Calculated properties

[HSE03+SOC] TaWCr2 [Fm-3m], (110) surface, 8.6 Å film: density of states within about 0.2 eV of the Fermi level = 0.670 states/eV per atom
[DFT (r2SCAN)] Ga2Cu3Mg(10-10) surface [P63/mmc], 7.2 Å film: work function = 4.3 eV
[DFT (LDA)] Pb2NaO6I [P21/c], Cl_O defect (site 1 of 3), 1 in 24: net spin moment of the cell = 1 μB, largest spin moment on one atom = 0.185 μB
[DFT (PBEsol)] NiPt2Zr3Ge3 [Imm2]: theoretical band gap = 0.8 eV
[r2SCAN+SOC] LaPtBi [P63mc], (11-20) surface, 9.4 Å film (remark: doubtful: it includes the strain energy of another functional's geometry): surface energy = 0.8 J/m²
[hybrid DFT (HSE06)] AlCu2Y3(110) surface [P4/mmm], 9.7 Å film: density of states within about 0.2 eV of the Fermi level = 0.627 states/eV per atom
[hybrid DFT (HSE06)] InAg6Sr2 [P-3m1]: formation energy = -0.2 eV per atom
[DFT (r2SCAN)] Cr2Ti2C3(001) surface [C2/m], 14.4 Å film (remark: doubtful: the cells may be in different spin or electronic states, so their differences needn't come from the stated change): surface energy = 1.8 J/m²
[DD-PBE0] ordered In0.25Al0.75N [P21], Al_In[0] defect, 32-atom cell: theoretical widest gap near the Fermi level = 4.418 eV, theoretical gap between filled and empty levels = 4.418 eV
[r2SCAN+SOC] WRhPt [Imm2] (remark: doubtful: it includes the strain energy of another functional's geometry): formation energy = -0.3 eV per atom
[DFT (PBEsol)] PdTa [P4/nmm], Zr_Ta defect, 1 in 16: density of states within about 0.4 eV of the Fermi level = 0.557 states/eV per atom
[hybrid DFT (HSE06)] Hf2Ge [I4/mcm]: density of states within about 0.4 eV of the Fermi level = 0.297 states/eV per atom